Calculated properties

Cr1 Hf1 N3 Ta1 (Imm2)
functional: DFT (PBEsol)
density of electronic states g(E) within roughly 0.2 eV on either side of the Fermi level: 0.405 states/eV per atom
spin polarization near the Fermi level: -2.41 %
largest local magnetic moment (spin contribution): 2.051 Bohr magnetons

PbSnSe3 (P3m1)
functional: r²SCAN+rVV10
density of electronic states g(E) within roughly 0.2 eV on either side of the Fermi level: 0.218 states/eV per atom

Co1 Fe2 Ni1(110) slab (P4/mmm), 6.1 Å film
functional: DFT (r2SCAN)
remark: doubtful: the cells may differ in a second way, such as a distortion that only some of them made, so their differences needn't come from the stated change
density of electronic states g(E) within roughly 0.2 eV on either side of the Fermi level: 0.556 states/eV per atom
spin polarization near the Fermi level: -42.57 %

dicobalt carbide(001) slab (Pnnm), 4.2 Å film
functional: DFT-LDA
density of electronic states g(E) within roughly 0.2 eV on either side of the Fermi level: 1.760 states/eV per atom

Fe4 Ni1(100) slab (C2/m), 5.7 Å film
functional: DFT (PBE)
density of electronic states g(E) within roughly 0.2 eV on either side of the Fermi level: 1.057 states/eV per atom
spin polarization near the Fermi level: -64.90 %
largest local magnetic moment (spin contribution): 2.829 Bohr magnetons

awaruite (Ni<sub>3</sub>Fe), (111) surface, 6.1 Å film
functional: DFT-LDA
density of electronic states g(E) within roughly 0.2 eV on either side of the Fermi level: 1.077 states/eV per atom
spin polarization near the Fermi level: -60.11 %
largest local magnetic moment (spin contribution): 2.873 Bohr magnetons

Au3 In1 (I4/mmm)
functional: DFT (PBEsol)
density of electronic states g(E) within roughly 0.2 eV on either side of the Fermi level: 0.304 states/eV per atom
mean Fermi speed: 10.71 10⁵ m/s

Pt1 Ru1(11-20) slab (P-6m2), 6.9 Å film
functional: DFT (r2SCAN)
density of electronic states g(E) within roughly 0.2 eV on either side of the Fermi level: 1.438 states/eV per atom

C1 Hf1 N2 Zr2(010) slab (Immm), 9.2 Å film
functional: DFT (PBE)
density of electronic states g(E) within roughly 0.2 eV on either side of the Fermi level: 0.246 states/eV per atom

lanthanum hexaboride(110) slab (Pm-3m), 11.7 Å film
functional: DFT (r2SCAN)
density of electronic states g(E) within roughly 0.2 eV on either side of the Fermi level: 0.197 states/eV per atom

ZrV2N3 (P-3m1), (10-10) surface, 5.2 Å film
functional: DFT (PBE)
density of electronic states g(E) within roughly 0.2 eV on either side of the Fermi level: 0.493 states/eV per atom

Ge4 Si2 Ta3(001) slab (C2), 6.7 Å film
functional: DFT-LDA
density of electronic states g(E) within roughly 0.2 eV on either side of the Fermi level: 0.881 states/eV per atom

Ge1 Mn1 Nb1 (P-62m)
functional: DFT (r2SCAN)
density of electronic states g(E) within roughly 0.2 eV on either side of the Fermi level: 0.627 states/eV per atom
spin polarization near the Fermi level: -12.92 %
largest local magnetic moment (spin contribution): 2.940 Bohr magnetons

lanthanum diantimonide(110) slab (Cmce), 9.0 Å film
functional: DFT (PBE)
remark: doubtful
density of electronic states g(E) within roughly 0.2 eV on either side of the Fermi level: 0.400 states/eV per atom

Ge1 Pd4 Pt2 Si2(110) slab (Amm2), 5.2 Å film
functional: DFT (PBE)
density of electronic states g(E) within roughly 0.2 eV on either side of the Fermi level: 0.458 states/eV per atom

Co1 Fe1(001) slab (Imma), 7.9 Å film
functional: DFT (PBE)
density of electronic states g(E) within roughly 0.2 eV on either side of the Fermi level: 0.740 states/eV per atom
spin polarization near the Fermi level: -63.32 %
largest local magnetic moment (spin contribution): 2.838 Bohr magnetons

cubic zirconium nitride(001) slab, 11.4 Å film
functional: DFT-LDA
density of electronic states g(E) within roughly 0.2 eV on either side of the Fermi level: 0.354 states/eV per atom

HfTiN (Cmmm)
functional: AM05
density of electronic states g(E) within roughly 0.2 eV on either side of the Fermi level: 0.453 states/eV per atom

Bi1 Ce2 O2 (I4/mmm)
functional: DFT (PBE)
density of electronic states g(E) within roughly 0.2 eV on either side of the Fermi level: 0.206 states/eV per atom
spin polarization near the Fermi level: 6.13 %
largest local magnetic moment (spin contribution): 1.028 Bohr magnetons

B19 MoPt(001) slab, 9.8 Å film
functional: DFT (PBEsol)
density of electronic states g(E) within roughly 0.2 eV on either side of the Fermi level: 0.949 states/eV per atom

Ni3 Pt1, (111) surface slab, about 8 Å thick, with Ge for the outermost Pt
functional: DFT (PBE)
density of electronic states g(E) within roughly 0.2 eV on either side of the Fermi level: 1.515 states/eV per atom
spin polarization near the Fermi level: -56.97 %
largest local magnetic moment (spin contribution): 0.547 Bohr magnetons

S2 Se2 Ti1 W1 (Cm)
functional: PBE+D3(BJ)
density of electronic states g(E) within roughly 0.2 eV on either side of the Fermi level: 0.440 states/eV per atom

barium disilicide(11-20) slab (P6/mmm), 4.1 Å film
functional: DFT (PBE)
density of electronic states g(E) within roughly 0.2 eV on either side of the Fermi level: 0.384 states/eV per atom

Cu1 O2 Sn1(100) slab (P4/nmm), 7.6 Å film
functional: DFT (PBEsol)
density of electronic states g(E) within roughly 0.2 eV on either side of the Fermi level: 0.379 states/eV per atom